Calculated properties

HSE06 gives LuAgPb (space group P63mc) a density of states within about 0.2 eV of the Fermi level of 0.119 states/eV per atom.
HSE06 gives GaScHf<sub>6</sub>N (space group F-43m) a density of states within about 0.2 eV of the Fermi level of 0.906 states/eV per atom.
TASK predicts that Ir<sub>2</sub>Ta (space group Cmcm) has a density of states within about 0.2 eV of the Fermi level of 0.502 states/eV per atom.
r2SCAN+SOC gives ZnAl<sub>5</sub>Y<sub>4</sub> (space group Amm2) (uniaxial strain ε = -0.5% along [100]) a density of states within about 0.2 eV of the Fermi level of 0.716 states/eV per atom.
r2SCAN+SOC gives Pt2Cu (space group Fd-3m) a density of states within about 0.2 eV of the Fermi level of 0.471 states/eV per atom.
rSCAN predicts that Li2MoF6 (space group P312) (-1.5% biaxial strain in the (0001) plane, other dimensions held) has a density of states within about 0.2 eV of the Fermi level of 0.812 states/eV per atom, a spin polarisation near the Fermi level of 100 % and a largest spin moment on one atom of 1.718 μB.
r2SCAN gives Co<sub>2</sub>RuMgC (space group P4/mmm) (biaxially strained by -3% in the (001) plane) a density of states within about 0.2 eV of the Fermi level of 0.608 states/eV per atom, a spin polarisation near the Fermi level of -72.00 % and a largest spin moment on one atom of 1.089 μB.
HSE06 gives Pd6SbTe2 (space group I4mm) (at 10 GPa) a density of states within about 0.2 eV of the Fermi level of 0.350 states/eV per atom.
OFR2 gives AuPd4NiSn2 (space group Amm2) a density of states within about 0.2 eV of the Fermi level of 0.449 states/eV per atom.
HSE06 gives Sc2Ni4SiGeC2 (space group Amm2) (remark: doubtful: the average over energy may be far from the value at the Fermi level itself, and can even change the other way) a density of states within about 0.2 eV of the Fermi level of 0.455 states/eV per atom.
PBEsol predicts that Co<sub>5</sub>NbTi<sub>4</sub> (space group P4/mmm) (biaxially strained by -2.4% in the (100) plane) (remark: doubtful) has a density of states within about 0.2 eV of the Fermi level of 1.101 states/eV per atom, a largest spin moment on one atom of 0.000 μB and an energy relative to the unstrained cell of 3.823 meV/atom.
PBEsol predicts that Ir<sub>3</sub>Co (space group Pm-3m) has a density of states within about 0.2 eV of the Fermi level of 1.407 states/eV per atom and a mean Fermi velocity of 4.039 10⁵ m/s.
r2SCAN gives Ag2Cu3Al5 (space group Cm) a density of states within about 0.2 eV of the Fermi level of 0.219 states/eV per atom.
LDA gives TaSe<sub>2</sub> (space group Fmm2) a density of states within about 0.2 eV of the Fermi level of 0.825 states/eV per atom and a mean Fermi velocity of 2.616 10⁵ m/s.
PBEsol gives SnAuCo<sub>2</sub> (space group P4/mmm) a density of states within about 0.2 eV of the Fermi level of 0.802 states/eV per atom, a mean Fermi velocity of 2.046 10⁵ m/s, a spin polarisation near the Fermi level of -64.21 %, a shear modulus (Hill average) of 76.52 GPa, a Young's modulus (Hill average) of 201.8 GPa and an elastic constant C11 of 292.2 GPa.
PBEsol predicts that GaIn<sub>3</sub>As<sub>4</sub> (space group I4/mmm) (pressure: 1 GPa) has a density of states within about 0.2 eV of the Fermi level of 0.535 states/eV per atom.
HSEsol gives ZnPd<sub>2</sub>Cd (space group Fm-3m) a density of states within about 0.2 eV of the Fermi level of 0.324 states/eV per atom, a mean Fermi velocity of 9.806 10⁵ m/s, an elastic constant C11 of 128.8 GPa, an elastic constant C12 of 155.0 GPa and an elastic constant C44 of 61.61 GPa.
WC predicts that Au<sub>2</sub>Ti<sub>2</sub>C (space group R-3m) has a density of states within about 0.2 eV of the Fermi level of 0.461 states/eV per atom.
AM05 predicts that CsMg2Cu2As3 (space group Pmmm) (at 1 GPa) has a density of states within about 0.2 eV of the Fermi level of 0.475 states/eV per atom.
MGGAC gives Fe<sub>2</sub>CrCSn (space group P4/mmm) (+2% biaxial strain in (001), no Poisson relaxation) a density of states within about 0.2 eV of the Fermi level of 0.709 states/eV per atom, a spin polarisation near the Fermi level of -44.18 % and a largest spin moment on one atom of 2.225 μB.
HISS gives Zr3Pd2PtIn3 (space group P-62m) (on the lattice of Ti3Pd2PtIn3) (remark: doubtful) a density of states within about 0.2 eV of the Fermi level of 0.491 states/eV per atom.
r2SCAN predicts that Mo<sub>2</sub>Al<sub>2</sub>VC<sub>5</sub> (space group R3m) has a density of states within about 0.2 eV of the Fermi level of 0.396 states/eV per atom.
HSE06+D3(BJ) gives FePtSe (space group P-3m1) a density of states within about 0.2 eV of the Fermi level of 0.428 states/eV per atom, a spin polarisation near the Fermi level of -2.83 % and a largest spin moment on one atom of 3.166 μB.
PBEsol predicts that Ti2ZnN (space group R-3m) (+2.4% uniaxial strain along [1-100]) has a density of states within about 0.2 eV of the Fermi level of 0.671 states/eV per atom, a mean Fermi velocity of 2.758 10⁵ m/s, an energy relative to the unstrained cell of 4.732 meV/atom and a uniaxial stress, positive in tension of 5.021 GPa.